Simulation summary

compound & system & method & remark & transition level (+5/+4) above E_v [eV] & transition level (+5/+4) below E_c [eV] & transition level (+4/+3) above E_v [eV] & transition level (+4/+3) below E_c [eV] & triple donor level (+3/+2) above E_v [eV] & triple donor level (+3/+2) below E_c [eV] \\
\hline
LiNbO3-type lithium tantalate & Mo(Li) & HSE06 hybrid DFT & further charges may be stable & 2.31 & 3.10 & 2.70 & 2.71 & 3.07 & 2.34 \\